GGA-PBEsol gives Ti6NiBi2 (space group P31m) a density of states within about 0.4 eV of the Fermi level of 1.014 states/eV per atom.

LDA gives a free-standing 2D crystal of NbMoS4 (space group Pmmn, no. 59) (1 layer) a work function of 6.3 eV.

r²SCAN predicts that a Pb-on-Ge substitution in Ti2Ge (space group I4/mmm, no. 139) (1 in 10) has a substitution energy of 1.8 eV.

TM gives a neutral Pt antisite on the Al site in PtCuAl2 (space group Fm-3m, no. 225) (32-atom cell) a density of states within about 0.4 eV of the Fermi level of 0.265 states/eV per atom.